HSE06-D3(BJ)//r2SCAN+rVV10 with a ωB97M-V cluster correction run on α-cristobalite SiO2(101) with a single-silanol surface concentration of 4.9 × 10¹⁴ cm⁻², reaction O-SiH2(NHtBu)* + HCOOH → O-SiH2(O2CH)* + tBuNH2 (co-reactant's ligand exchange; following O-H* + SiH2(NHtBu)2 → O-SiH2(NHtBu)* + tBuNH2; the grafted Si is bonded to one O of the surface), slab area 1.63 nm² per cell (remark: r2SCAN+rVV10 missed its lab check on barriers; a barrierless path may exist; a higher saddle may lie on the way; a lower path may exist; the saddle covers only a later part of the step) finished: activation barrier (from the adsorbed state) = 0.38 eV, transition-state energy (relative to the separated reactants) = -0.35 eV, overall barrier (largest rise from any state to a later one, desorption included) = 0.73 eV